Sr2CuIrIn4 (Amm2, #38)
functional: PET-OMat-S (machine-learned potential)
lowest zone-center optical phonon frequency (negative if imaginary): 62.13 cm⁻¹

Sr2CaRuS6 (I4/m)
functional: r²SCAN
remark: without LO-TO splitting
maximum zone-center phonon frequency (no LO-TO splitting): 417 cm⁻¹

Mg3BN3 (magnesium boron nitride) (P63/m, #176), external pressure of 9 GPa
functional: TASK
calculated minimum direct band gap: 4.153 eV

HfVAl (P4/nmm, #129)
functional: GGA-PBEsol
lowest zone-center optical phonon frequency (negative if imaginary): 94.28 cm⁻¹

BaSrPt2Ga2Sn4 (Amm2, #38)
functional: HSE
longitudinal sound speed in the polycrystalline material: 3.632 km s⁻¹
polycrystalline shear wave velocity: 1.939 km s⁻¹
elastic-constant Debye temperature TD: 221.5 K

MgLuNO (Pmma, #51)
functional: SevenNet-l3i5 (machine-learned potential)
ΔEf: -2.18 eV/atom

RbSc2Cl7 (Cmmm, #65), ε_biax = -3% in the (001) plane
functional: r²SCAN+D3(BJ)
lowest zone-center optical phonon frequency (negative if imaginary): -33.74 cm⁻¹
mean high-frequency relative permittivity: 3.563
directionally averaged long-wavelength refractive index: 1.888

TaInS2 (P-6m2, #187), [0001] axis strained uniaxially by +2.4%
functional: HSE
calculated VBM–CBM gap: 0.00 eV

Na2LiFe3O6 (C2/m)
functional: LAK
remark: doubtful: it includes the strain energy of another functional's geometry
ΔEf: -1.93 eV/atom

LaMnBiO6 (P312)
functional: r²SCAN+rVV10
remark: not the ground state; doubtful
hole effective mass (harmonic mean over directions): 3.655 m_0

Sb4Se3 (Pnma, #62), external pressure of 0.5 GPa
functional: N12-SX
calculated VBM–CBM gap: 1.71 eV

KN3 (potassium azide) (R-3m, #166)
functional: PET-OMat-S+D3(BJ) (machine-learned potential)
lowest zone-center optical phonon frequency (negative if imaginary): 130.6 cm⁻¹

LuTaP2 (P63/mmc, #194)
functional: HSE
compression modulus: 145 GPa

Cs2LiIrCl6 (Fm-3m, #225)
functional: r²SCAN
remark: without LO-TO splitting
maximum zone-center phonon frequency (no LO-TO splitting): 317 cm⁻¹

CaScS2 (P4/mmm, #123)
functional: r²SCAN
crystal density: 3.090 g/cm^3
nearest-neighbor distance averaged over all atoms: 2.716 angstrom
lattice parameter a: 3.841 angstrom
c lattice constant: 5.433 angstrom
avg. NN distance at the Sc site (6 neighbors): 2.716 angstrom

Mg2ZnO3 (I4/mmm), +1.2% uniaxial strain along [110]
functional: GGA-PBEsol
lowest zone-center optical phonon frequency (negative if imaginary): 151.5 cm⁻¹
lattice thermal conductivity (κxx + κyy + κzz)/3 at 300 K: 17.42 W/(m K)
basal-plane (⊥ c) lattice thermal conductivity at T = 300 K: 19.79 W/(m K)
average lattice thermal conductivity of the isotopically pure crystal at 300 K: 17.92 W/(m K)